Q: What does HSE06 give for an isolated sheet of TiPO3 (remark: doubtful: this k-mesh is coarse for a metal)?
A: The E_vac − EF is 4.01 eV.

Task: estimate the PBEsol result for α-quartz BeF2 in P3121 (+1.5% biaxial strain in the (0001) plane) (remark: without LO-TO splitting).
Answer: highest phonon wavenumber at q = 0 (without LO–TO splitting) 852 cm^-1

Q: What does r2SCAN give for Ag2TaNbO6 in R3?
A: The hole conductivity effective mass (directional harmonic mean) is 1.832 mₑ.

Q: What does PBE give for FeGa2Te4 in P-42m (at 1.5 GPa)?
A: The cell volume per atom is 29.9 Å3/atom.

Task: estimate the MS2 result for Ti3AlB in Pm-3m.
Answer: average DOS within approximately ±0.2 eV of the Fermi level 0.570 states/eV per atom

Q: What does r2SCAN give for CdH2 in Fm-3m?
A: The cell volume per atom is 10.8 Å3/atom.

Q: What does rev-vdW-DF2 give for AlBN2 in P-6m2?
A: The hole conductivity effective mass (directional harmonic mean) is 1.754 mₑ.

Q: What does LAK give for Ti3C2Ge MAX phase?
A: The cell volume per atom is 12.6 Å3/atom.